Relaxed structures from a DFT study of P on B's site at the As core of the 90° Shockley partial in BAs (F-43m)

They can include metastable forms and reference structures, such as a clean host or a free molecule. Learned potentials proposed many of the starting structures, and made any amorphous part.

The defect in the dipole's cell (As288B287P, charge -1, net moment 1 μB), relaxed in r2SCAN:
576
Lattice="16.5858 -16.6472 0.0114 18.557 16.6472 -0.0169 0 0 13.5337" pbc="T T T"
As 17.341 -14.205 0.027
B 19.249 -13.498 0.026
As 13.309 -11.424 0.014
As 19.158 -11.428 0.018
B 15.255 -10.729 0.017
B 21.071 -10.711 0.012
As 9.287 -8.676 0.012
As 21.033 -8.662 0.01
As 15.21 -8.649 0.014
B 17.163 -7.965 0.014
As 17.173 -5.89 0.014
As 22.96 -5.945 0.002
B 24.899 -5.309 0.01
B 7.256 -5.174 0.01
B 13.262 -5.172 0.01
B 19.131 -5.209 0.012
As 24.902 -3.291 0.016
As 30.618 -3.184 0.006
As 7.189 -3.081 0.005
As 13.335 -3.086 0.012
As 19.204 -3.136 0.014
B 26.809 -2.583 0.021
B 21.166 -2.462 0.009
B 3.216 -2.433 0.027
B 15.347 -2.414 0.013
As 21.356 -0.389 0.003
As 32.356 -0.36 -0.003
As 15.561 -0.339 0.027
B 23.342 0.244 -0.001
B 17.543 0.349 0.013
B 1.004 0.355 0.04
As 23.748 2.307 0.006
As 17.789 2.422 0.014
As 30.033 2.421 -0.004
As 6.496 2.487 0.008
As 12.062 2.556 0.026
B 19.784 3.11 0.014
B 31.97 3.146 0.003
B 13.997 3.183 0.012
As 25.87 5.104 0.006
As 14.074 5.234 0.009
As 19.891 5.186 0.01
B 16.018 5.909 0.007
B 21.879 5.861 0.013
B 27.863 5.851 0
As 21.908 7.95 0.008
As 10.248 7.985 -0.009
As 16.048 7.971 0.006
B 23.878 8.643 0.008
B 12.184 8.656 0.009
B 17.991 8.662 0.005
As 12.167 10.701 0.017
As 17.972 10.734 0.004
As 23.86 10.743 0.003
B 14.088 11.403 0.003
B 19.912 11.43 0.004
As 19.837 13.507 0.005
B 15.931 14.191 0
As 3 -0.34 0.07
B 6.745 0.392 0.08
B 11.599 0.573 0.299
B 9.948 0.567 0.995
As 9.328 2.543 1.528
As 10.3 -3.006 1.592
B 7.367 5.969 1.644
As 14.428 -14.204 1.714
B 16.351 -13.497 1.717
As 16.248 -11.425 1.711
As 22.044 -11.398 1.695
B 12.304 -10.735 1.708
B 18.18 -10.733 1.709
As 18.135 -8.664 1.706
As 12.259 -8.643 1.7
As 23.931 -8.647 1.679
B 8.294 -7.968 1.707
B 14.226 -7.951 1.708
B 20.071 -7.974 1.703
B 25.876 -7.994 1.696
As 25.863 -5.963 1.703
As 14.232 -5.864 1.709
As 20.076 -5.916 1.704
As 8.29 -5.841 1.697
B 27.786 -5.255 1.722
B 16.21 -5.189 1.709
B 22.016 -5.249 1.697
B 10.279 -5.124 1.65
As 22.066 -3.196 1.701
As 27.744 -3.195 1.737
As 4.244 -3.108 1.72
As 16.285 -3.112 1.713
B 23.999 -2.563 1.704
B 29.66 -2.514 1.708
B 6.199 -2.368 1.732
B 12.381 -2.352 1.685
B 18.269 -2.429 1.708
As 24.191 -0.526 1.698
As 18.449 -0.354 1.712
As 29.65 -0.437 1.681
B 20.434 0.328 1.698
B 14.685 0.367 1.73
B 33.254 0.356 1.7
As 14.896 2.444 1.705
As 20.739 2.395 1.701
As 3.648 2.453 1.711
As 26.983 2.472 1.715
B 16.859 3.127 1.705
B 22.793 3.051 1.701
B 29.001 3.111 1.7
B 5.523 3.194 1.691
B 11.178 3.31 1.686
As 22.865 5.144 1.699
As 16.963 5.2 1.699
As 28.9 5.196 1.695
As 11.204 5.314 1.692
B 24.87 5.808 1.704
B 13.14 5.945 1.696
B 18.928 5.889 1.699
As 24.884 7.938 1.697
As 13.153 7.984 1.698
As 18.964 7.965 1.697
B 15.085 8.668 1.696
B 20.925 8.656 1.697
As 15.064 10.726 1.695
As 20.909 10.741 1.697
B 16.989 11.427 1.694
B 22.864 11.45 1.696
As 16.916 13.496 1.692
B 18.831 14.201 1.695
As 18.633 16.295 1.701
As 12.722 -0.281 1.77
P 27.472 0.206 1.794
B 3.973 0.374 1.774
As 6.038 -0.268 1.871
As 9.843 -0.236 3.03
B 9.401 -2.299 3.293
B 8.352 3.279 3.251
As 8.333 5.301 3.314
As 17.344 -14.203 3.411
B 19.251 -13.492 3.411
As 13.311 -11.427 3.403
As 19.158 -11.427 3.402
B 15.257 -10.731 3.404
B 21.076 -10.723 3.394
As 9.285 -8.678 3.399
As 15.212 -8.652 3.399
As 21.036 -8.669 3.392
B 17.165 -7.967 3.398
B 22.965 -7.985 3.379
B 11.257 -7.947 3.388
As 17.175 -5.892 3.398
As 22.958 -5.949 3.389
As 11.256 -5.83 3.372
B 24.898 -5.316 3.396
B 13.25 -5.156 3.401
B 19.132 -5.209 3.396
B 7.307 -5.114 3.398
As 24.893 -3.3 3.398
As 30.628 -3.183 3.403
As 13.302 -3.061 3.411
As 19.206 -3.137 3.397
As 7.295 -2.976 3.395
B 21.167 -2.463 3.394
B 3.199 -2.436 3.404
B 15.329 -2.406 3.41
As 21.336 -0.388 3.382
As 32.367 -0.359 3.403
As 2.979 -0.343 3.421
As 15.535 -0.332 3.448
B 23.304 0.242 3.379
B 30.406 0.346 3.395
B 1.005 0.356 3.402
B 11.785 0.398 3.445
B 17.536 0.351 3.421
As 23.743 2.302 3.397
As 17.791 2.423 3.398
As 30.034 2.42 3.398
As 12.025 2.485 3.373
As 6.473 2.557 3.397
B 25.875 2.932 3.444
B 13.973 3.147 3.393
B 19.787 3.11 3.39
B 31.973 3.144 3.392
As 25.871 5.096 3.405
As 14.062 5.214 3.386
As 19.895 5.189 3.388
B 27.863 5.846 3.391
B 16.011 5.896 3.389
B 21.885 5.867 3.386
B 10.252 5.974 3.376
As 10.25 7.999 3.384
As 16.043 7.962 3.386
As 21.916 7.961 3.385
B 12.187 8.662 3.386
B 17.988 8.656 3.387
B 23.893 8.66 3.384
As 12.172 10.703 3.392
As 17.969 10.729 3.385
As 23.887 10.776 3.383
B 14.093 11.404 3.387
B 19.907 11.425 3.386
As 19.829 13.502 3.385
B 15.94 14.192 3.387
B 26.788 -2.576 3.464
As 26.419 -0.564 3.747
B 6.927 0.561 3.698
B 8.57 0.557 4.405
As 9.191 2.523 4.929
As 10.287 -3.006 5.043
As 24.167 -0.554 5.042
B 7.373 5.954 5.032
As 14.424 -14.21 5.106
B 16.348 -13.501 5.105
As 16.247 -11.428 5.098
As 22.042 -11.39 5.094
B 12.293 -10.744 5.092
B 18.179 -10.734 5.095
As 12.256 -8.65 5.082
As 18.135 -8.665 5.091
As 23.935 -8.653 5.066
B 8.291 -7.97 5.089
B 14.224 -7.957 5.089
B 20.072 -7.975 5.086
B 25.871 -7.986 5.086
As 25.864 -5.957 5.092
As 14.234 -5.871 5.087
As 20.076 -5.916 5.088
As 8.288 -5.847 5.087
B 27.798 -5.293 5.102
B 16.212 -5.193 5.089
B 22.016 -5.248 5.083
B 10.272 -5.125 5.068
As 27.778 -3.261 5.113
As 22.061 -3.2 5.089
As 4.224 -3.127 5.088
As 16.293 -3.117 5.092
B 23.993 -2.576 5.088
B 29.651 -2.495 5.081
B 6.157 -2.372 5.085
B 18.277 -2.429 5.09
B 12.331 -2.346 5.124
As 18.473 -0.354 5.097
As 29.496 -0.402 5.056
B 20.449 0.333 5.081
B 3.851 0.369 5.127
B 33.279 0.353 5.093
As 27.011 2.324 5.143
As 14.88 2.443 5.094
As 20.734 2.403 5.08
As 3.644 2.458 5.093
B 16.855 3.124 5.087
B 22.769 3.07 5.071
B 28.975 3.091 5.098
B 5.527 3.212 5.094
B 11.129 3.181 5.06
As 11.176 5.24 5.062
As 16.961 5.199 5.082
As 22.856 5.157 5.075
As 28.891 5.176 5.084
B 24.857 5.83 5.082
B 13.119 5.911 5.075
B 18.928 5.885 5.08
As 24.878 7.947 5.074
As 13.142 7.963 5.075
As 18.963 7.962 5.079
B 15.081 8.65 5.075
B 20.924 8.649 5.078
As 15.066 10.708 5.073
As 20.904 10.733 5.076
B 16.99 11.42 5.077
B 22.856 11.437 5.074
As 16.923 13.491 5.077
B 18.84 14.199 5.081
As 18.663 16.295 5.09
As 5.802 -0.289 5.176
As 12.488 -0.256 5.246
B 27.528 0.279 5.244
B 14.565 0.374 5.152
As 8.676 -0.267 6.408
B 9.132 -2.329 6.668
B 23.368 0.287 6.747
B 30.401 0.296 6.747
B 8.349 3.257 6.662
As 8.324 5.284 6.717
As 17.346 -14.205 6.799
B 19.253 -13.495 6.796
As 13.296 -11.441 6.787
As 19.161 -11.424 6.787
B 15.246 -10.736 6.789
B 21.075 -10.705 6.781
As 9.282 -8.683 6.782
As 15.205 -8.655 6.784
As 21.04 -8.653 6.778
B 11.256 -7.963 6.77
B 17.161 -7.966 6.783
B 22.975 -7.968 6.761
As 11.268 -5.856 6.753
As 17.173 -5.891 6.784
As 22.978 -5.923 6.771
B 24.922 -5.27 6.785
B 7.255 -5.173 6.777
B 13.259 -5.174 6.778
B 19.133 -5.205 6.781
As 24.946 -3.225 6.789
As 30.632 -3.21 6.763
As 7.188 -3.081 6.772
As 13.334 -3.087 6.78
As 19.207 -3.132 6.785
B 26.887 -2.595 6.83
B 21.172 -2.452 6.778
B 3.217 -2.434 6.796
B 15.346 -2.414 6.781
As 21.367 -0.377 6.764
As 32.355 -0.372 6.768
As 3.005 -0.341 6.844
As 15.563 -0.339 6.795
B 17.547 0.35 6.781
B 1.014 0.354 6.818
B 6.745 0.392 6.848
As 23.732 2.349 6.752
As 17.791 2.422 6.779
As 30.01 2.371 6.786
As 6.496 2.486 6.775
As 12.062 2.556 6.792
B 25.822 2.999 6.772
B 19.787 3.11 6.775
B 31.95 3.129 6.783
B 13.998 3.184 6.777
As 25.85 5.117 6.767
As 14.074 5.235 6.773
As 19.891 5.186 6.773
B 27.843 5.84 6.768
B 10.251 5.949 6.751
B 16.019 5.909 6.773
B 21.879 5.861 6.772
As 21.907 7.949 6.771
As 10.249 7.98 6.757
As 16.049 7.971 6.771
B 12.189 8.642 6.769
B 23.877 8.642 6.77
B 17.992 8.661 6.771
As 12.177 10.679 6.776
As 17.973 10.731 6.77
As 23.859 10.742 6.767
B 14.097 11.386 6.759
B 19.913 11.428 6.771
As 19.839 13.504 6.774
B 15.937 14.184 6.764
As 27.146 -0.595 7.044
B 11.599 0.572 7.066
B 9.948 0.567 7.761
As 9.329 2.542 8.295
As 23.931 -8.651 8.446
B 10.277 -5.124 8.417
As 10.299 -3.006 8.359
As 29.457 -0.535 8.359
B 7.366 5.966 8.411
As 14.422 -14.214 8.482
B 16.346 -13.5 8.485
As 16.246 -11.428 8.478
As 22.045 -11.399 8.462
B 12.261 -10.783 8.474
B 18.179 -10.731 8.476
As 12.238 -8.672 8.467
As 18.139 -8.66 8.473
B 8.29 -7.966 8.473
B 14.211 -7.968 8.475
B 20.078 -7.964 8.47
B 25.872 -8.003 8.461
As 25.866 -5.976 8.468
As 14.225 -5.874 8.476
As 20.089 -5.9 8.47
As 8.288 -5.841 8.463
B 27.8 -5.326 8.493
B 16.205 -5.195 8.476
B 22.036 -5.221 8.464
As 27.796 -3.307 8.515
As 22.099 -3.155 8.468
As 4.244 -3.11 8.488
As 16.282 -3.114 8.481
B 29.691 -2.563 8.461
B 24.052 -2.496 8.476
B 6.199 -2.368 8.499
B 12.38 -2.352 8.452
B 18.268 -2.429 8.476
As 18.456 -0.354 8.479
As 24.199 -0.413 8.458
As 12.722 -0.281 8.536
B 20.449 0.335 8.467
B 33.24 0.346 8.466
B 3.976 0.373 8.544
B 14.684 0.368 8.496
As 26.737 2.301 8.498
As 14.897 2.445 8.471
As 20.736 2.403 8.468
As 3.651 2.452 8.479
B 28.879 2.973 8.465
B 16.862 3.129 8.472
B 22.778 3.067 8.467
B 5.525 3.193 8.458
B 11.178 3.308 8.452
As 28.834 5.113 8.459
As 16.964 5.201 8.466
As 22.858 5.156 8.466
As 11.205 5.311 8.458
B 24.86 5.826 8.47
B 13.141 5.941 8.463
B 18.929 5.888 8.466
As 24.878 7.945 8.463
As 13.156 7.978 8.465
As 18.964 7.964 8.464
B 15.086 8.665 8.463
B 20.926 8.653 8.464
As 15.065 10.721 8.463
As 20.909 10.738 8.464
B 16.989 11.422 8.462
B 22.864 11.447 8.463
As 16.914 13.49 8.459
B 18.828 14.198 8.463
As 18.625 16.29 8.473
As 6.04 -0.269 8.64
B 26.167 0.276 8.573
As 9.843 -0.236 9.796
B 8.353 3.276 10.017
B 22.968 -7.981 10.143
As 11.254 -5.834 10.137
B 9.401 -2.299 10.059
As 32.295 -0.375 10.133
B 30.28 0.302 10.12
As 29.987 2.377 10.14
As 12.025 2.485 10.14
B 31.94 3.12 10.144
As 8.333 5.298 10.08
B 10.252 5.969 10.142
As 10.25 7.991 10.15
As 17.345 -14.205 10.175
B 19.252 -13.492 10.176
As 13.292 -11.447 10.163
As 19.159 -11.427 10.167
B 15.244 -10.741 10.166
B 21.076 -10.722 10.16
As 9.281 -8.684 10.161
As 15.205 -8.66 10.164
As 21.038 -8.666 10.158
B 11.25 -7.952 10.153
B 17.161 -7.969 10.163
As 17.175 -5.893 10.163
As 22.966 -5.941 10.153
B 24.905 -5.308 10.153
B 13.247 -5.159 10.167
B 19.134 -5.205 10.161
B 7.307 -5.114 10.165
As 24.92 -3.283 10.161
As 30.625 -3.195 10.175
As 13.301 -3.062 10.177
As 19.21 -3.133 10.161
As 7.295 -2.977 10.162
B 26.837 -2.607 10.2
B 21.173 -2.451 10.159
B 3.197 -2.438 10.172
B 15.327 -2.407 10.176
As 21.35 -0.375 10.164
As 2.977 -0.344 10.188
As 15.535 -0.331 10.213
B 23.322 0.283 10.157
B 1.001 0.355 10.168
B 11.785 0.398 10.211
B 17.536 0.352 10.187
As 23.72 2.346 10.185
As 17.792 2.424 10.166
As 6.474 2.555 10.164
B 25.817 3.004 10.203
B 13.974 3.148 10.16
B 19.789 3.111 10.163
As 25.848 5.119 10.179
As 14.062 5.215 10.156
As 19.894 5.189 10.159
B 27.843 5.838 10.154
B 16.011 5.897 10.158
B 21.884 5.867 10.159
As 16.042 7.964 10.156
As 21.915 7.96 10.156
B 12.191 8.643 10.16
B 17.987 8.656 10.156
B 23.892 8.661 10.155
As 12.179 10.675 10.17
As 17.967 10.728 10.154
As 23.887 10.776 10.152
B 14.092 11.396 10.161
B 19.906 11.423 10.154
As 19.827 13.499 10.153
B 15.932 14.186 10.151
As 26.628 -0.599 10.343
B 6.928 0.56 10.465
B 8.571 0.557 11.173
As 9.191 2.523 11.696
As 12.256 -8.65 11.845
As 23.933 -8.657 11.83
B 25.871 -7.991 11.847
B 22.017 -5.247 11.845
B 10.272 -5.125 11.834
As 22.064 -3.195 11.848
As 10.287 -3.006 11.809
B 24.002 -2.581 11.847
As 24.199 -0.554 11.81
As 29.455 -0.407 11.848
B 33.239 0.352 11.831
As 27.008 2.333 11.848
B 28.97 3.097 11.84
B 11.129 3.181 11.828
As 11.176 5.24 11.83
As 28.89 5.18 11.84
B 13.119 5.91 11.848
B 7.372 5.952 11.796
As 18.963 7.962 11.848
B 20.924 8.649 11.848
B 15.079 8.653 11.849
As 15.062 10.712 11.849
As 20.904 10.733 11.844
B 16.986 11.423 11.846
B 22.856 11.436 11.843
As 16.916 13.495 11.844
B 18.834 14.2 11.846
As 18.642 16.293 11.843
As 14.415 -14.211 11.856
B 16.343 -13.504 11.863
As 16.244 -11.43 11.859
As 22.041 -11.392 11.859
B 12.292 -10.743 11.852
B 18.177 -10.736 11.858
As 18.134 -8.666 11.855
B 8.291 -7.97 11.855
B 14.223 -7.957 11.853
B 20.071 -7.975 11.85
As 25.86 -5.965 11.853
As 14.234 -5.871 11.852
As 20.076 -5.916 11.851
As 8.288 -5.847 11.852
B 27.794 -5.298 11.867
B 16.212 -5.193 11.854
As 27.769 -3.267 11.882
As 4.224 -3.127 11.855
As 16.293 -3.117 11.856
B 29.637 -2.493 11.858
B 6.157 -2.372 11.852
B 18.276 -2.429 11.854
B 12.331 -2.346 11.89
As 18.471 -0.354 11.863
As 5.802 -0.289 11.943
B 20.445 0.334 11.854
B 27.525 0.295 11.879
B 3.851 0.368 11.892
B 14.564 0.374 11.918
As 14.88 2.443 11.861
As 20.732 2.403 11.86
As 3.644 2.458 11.858
B 16.855 3.124 11.855
B 22.766 3.071 11.867
B 5.526 3.211 11.86
As 16.961 5.199 11.851
As 22.855 5.158 11.858
B 24.855 5.835 11.857
B 18.928 5.885 11.85
As 24.877 7.95 11.852
As 13.142 7.962 11.852
As 12.488 -0.256 12.012
As 8.676 -0.267 13.175
B 9.133 -2.329 13.434
As 26.482 -0.557 13.441
B 8.349 3.258 13.429
B 11.262 -7.958 13.535
B 22.965 -7.982 13.525
As 11.27 -5.852 13.518
B 30.4 0.348 13.499
B 25.872 2.949 13.522
As 8.324 5.286 13.484
B 10.25 5.953 13.519
